Simulation summary

Calculations on a barium atom occupying a hafnium lattice site adjacent to a barium atom occupying a hafnium lattice site in monoclinic hafnium oxide (charge -1, spin 1/2, about C1 symmetry, nucleus: O with 1 O at 2.01 Å and 3 Hf at 2.07 to 2.28 Å, 2.01 Å from the atom with the most spin) with PBEsol on HSE06 geometries (remark: this charge is never the stable one) yield an isotropic ¹⁷O hyperfine constant A_iso of -72.4 MHz, an anisotropic part b of the ¹⁷O hyperfine interaction (A∥ = a_iso + 2b) of -65.1 MHz, an electric quadrupole interaction constant eQV_zz/h of O-17 of -5.84 MHz and a spin density integrated over the atom's Voronoi cell of 0.416 electrons.